Computed values

crystal  system  theory  remark  log10 of the forward rate constant in s⁻¹ at 200 °C  log10 of the forward rate constant in s⁻¹ at 300 °C  log10 of the forward rate constant in s⁻¹ at 400 °C  300 °C reverse rate constant per site at unit coverages, log10(k/s⁻¹)
CH3CH2OH* decomposition to CH3CHOH* and H* on the (0001) face of ruthenium carrying 2.5 acetylacetonate groups per square nanometer  1.59 nm² cell, acac: acetylacetonate  harmonic transition-state theory on r²SCAN+rVV10//rev-vdW-DF2  the same calculation in rev-vdW-DF2 missed its lab check on clean surfaces' barriers  4.8  6.3  7.3  6.2